DFT results

HfTi5V2N4 (Pm), neutral Ti vacancy (site 3 of 5), 36-atom cell by r2SCAN+SOC => density of states within about 0.4 eV of the Fermi level 0.576 states/eV per atom